DFT results

Task: estimate the r2SCAN+D3(BJ) result for an ultrathin sheet of PtSe2Te2Ti (Cm) (3 layers) (remark: doubtful).
Answer: E_vac − E_VBM 4.80 eV